Simulation summary

crystal & space group & system & functional & remark & result & experimental value \\
\hline
ordered Ga0.2Al0.8As & No. 119 & - & vdW-DF3-opt2 & - & electron effective mass 0.12 m0 & - \\
Ba3CaTe4 & Cmmm & I substituting for Te (next to 5 Ba and 1 Ca), 1 in 16 & PET-OMat-S (machine-learned potential) & - & substitution energy 0.1 eV & - \\
LiCl(110) surface & No. 216 & 3.8 Å thick layer & hybrid DFT (HSE06) & - & calculated lowest direct band-gap energy E_dir 7.343 eV & bulk LiCl (Fm-3m): band gap = 9.5 eV (approximate, exciton absorption not clearly separated, optical absorption) \\
Fe6Ni8AlGa & No. 65 & - & hybrid DFT (HSE06) & doubtful: the cells may be in different spin or electronic states, so their differences needn't come from the stated change & net magnetic moment μ 1.4 μB/atom & - \\
BaPtCu & No. 187 & La_{Ba}, substituted fraction x = 1/8 & hybrid DFT (HSE06) & - & substitution energy -0.8 eV & - \\
Pd4SiP & No. 70 & - & DFT (PBEsol) & - & near-Fermi-level density of states (DOS, window half-width ≈ 0.4 eV) 0.554 states/eV per atom & - \\
WAl5 & No. 182 & Fe_{W}, substituted fraction x = 1/6 & SevenNet-l3i5 (machine-learned potential) & - & substitution energy 0.6 eV & - \\
BiSbSeTe2 & No. 8 & freestanding sheet, 1-layer & rVV10 & - & electron effective mass 0.09 m0 & - \\
LaPd2Sn2(110) surface & No. 12 & 13.0 Å thick layer & vdW-DF-C09 & - & near-Fermi-level density of states (DOS, window half-width ≈ 0.2 eV) 0.523 states/eV per atom & - \\
ordered CdS0.5Se0.5(001) surface & No. 59 & 7.8 Å thick layer & HISS & - & electron affinity (EA) 4.6 eV & - \\
PtAu3 & - & (11-20) thin film, ≈7-Å-thick layer, film plane {110} in the underlying cubic frame, outermost Au exchanged for Ni & DFT (PBEsol) & - & near-Fermi-level density of states (DOS, window half-width ≈ 0.2 eV) 1.326 states/eV per atom; spin polarisation near the Fermi level -55.78 %; maximum atom-resolved spin moment 0.681 μB & - \\
Hf3Zr2MnGaSb2 & No. 38 & - & DFT (PBEsol) & - & B_0 110 GPa & - \\
YRhBi2 & No. 12 & - & DFT (PBEsol) & - & Debye temperature (elastic) 163.6 K & - \\
Sc4Mo4Cr15Co & No. 160 & - & DFT-LDA & - & near-Fermi-level density of states (DOS, window half-width ≈ 0.4 eV) 0.979 states/eV per atom & - \\
Rb2MgCdF6 & No. 225 & Zn_{Cd}, substituted fraction x = 1/4 & hybrid DFT (HSE06) & - & lattice constant a 8.439 Å; average distance from the impurity site to the 6 nearest atoms 2.103 Å; change in average atomic volume -2.233 % & - \\
A15 Mo3Sn & Pm-3n & Ir substituting for Sn, 1 in 8 & DFT (r2SCAN) & - & lattice constant a 5.079 Å; average distance from the impurity site to the 12 nearest atoms 2.785 Å; change in average atomic volume -0.863 % & - \\